1. α-cadmium phosphide (space group P4_2/nmc): r2SCAN+rVV10 modulus of rigidity (G) 24 GPa, E-modulus 64 GPa; vs experimental value: Young's modulus 81 GPa (polycrystal, ultrasonic wave velocities)
2. LuHfIr2 (space group P4/mmm): DFT-r2SCAN modulus of rigidity (G) 68 GPa, E-modulus 181 GPa